First-principles data

compound  symmetry  functional  result
KBeSbSe3  P21/m  r2SCAN+rVV10  band centre from the valence band top (filled shells, Se 4p) -2.37 eV
K2SnTa6Br18  R-3  r2SCAN+rVV10  band centre from the valence band top (filled shells, Ta 5d) -2.96 eV; electrons per atom (filled shells, Br 4p) 5.3; band centre from the valence band top (filled shells, Br 4p) -3.77 eV
RbEuAsS3  P21/c  r2SCAN+rVV10  band centre from the valence band top (filled shells, As 4s) -12.31 eV; electrons per atom (filled shells, As 4p) 2.8; electrons per atom (filled shells, S 3p) 4.7; band centre from the valence band top (filled shells, S 3p) -4.00 eV
Cs3PuBr6  P21/c  r2SCAN+U  band centre from the valence band top (filled shells, Br 4p) -1.85 eV
In4VCl6  P4/mnc  r2SCAN+U+rVV10  band centre from the valence band top (filled shells, Cl 3p) -3.64 eV
BaErCuS3  Cmcm  r2SCAN meta-GGA  band centre from the valence band top (filled shells, S 3p) -2.90 eV
Ce3PdS6  Cmc21  r2SCAN meta-GGA  band centre from the valence band top (filled shells, S 3p) -2.96 eV
GaSb2Te2Cl4  P-1  r2SCAN+rVV10  band centre from the valence band top (filled shells, Sb 5p) -3.25 eV; electrons per atom (filled shells, Te 5s) 1.9; band centre from the valence band top (filled shells, Te 5s) -11.12 eV; electrons per atom (filled shells, Te 5p) 4.1; band centre from the valence band top (filled shells, Te 5p) -2.69 eV; electrons per atom (filled shells, Cl 3p) 5.4
Ba2SnTe4  P21/m  r2SCAN+rVV10  band centre from the valence band top (filled shells, Te 5s) -10.51 eV; electrons per atom (filled shells, Te 5p) 4.9; band centre from the valence band top (filled shells, Te 5p) -1.86 eV
SrCdInCl5  C2/c  r2SCAN+rVV10  band centre from the valence band top (filled shells, Cl 3p) -2.31 eV
K2CrNp2S6  C2/m  r2SCAN+rVV10  band centre from the valence band top (filled shells, Np 5f) -0.96 eV; electrons per atom (filled shells, S 3p) 4.7; band centre from the valence band top (filled shells, S 3p) -3.08 eV
CsTlTiTe3  C2/c  r2SCAN+rVV10  band centre from the valence band top (filled shells, Ti 3d) -2.04 eV; electrons per atom (filled shells, Te 5s) 1.8; band centre from the valence band top (filled shells, Te 5s) -10.65 eV; electrons per atom (filled shells, Te 5p) 4.6; band centre from the valence band top (filled shells, Te 5p) -2.06 eV
LiBaLaS3  Pnma  r2SCAN meta-GGA  band centre from the valence band top (filled shells, S 3p) -1.45 eV
AgBiGe2S6  C2/c  r2SCAN meta-GGA  band centre from the valence band top (filled shells, Ge 4s) -10.50 eV; electrons per atom (filled shells, Ge 4p) 2.2; electrons per atom (filled shells, S 3p) 4.6; band centre from the valence band top (filled shells, S 3p) -2.77 eV
Hg3InAsSCl4  P63mc  r2SCAN+rVV10  band centre from the valence band top (filled shells, As 4s) -9.51 eV; electrons per atom (filled shells, As 4p) 3.7; band centre from the valence band top (filled shells, As 4p) -1.47 eV; electrons per atom (filled shells, S 3p) 4.9; band centre from the valence band top (filled shells, S 3p) -2.40 eV; electrons per atom (filled shells, Cl 3p) 5.5
CuInV4S8  I-4m2  r2SCAN meta-GGA  band centre from the valence band top (filled shells, V 3d) -1.92 eV; electrons per atom (filled shells, S 3p) 4.7; band centre from the valence band top (filled shells, S 3p) -3.57 eV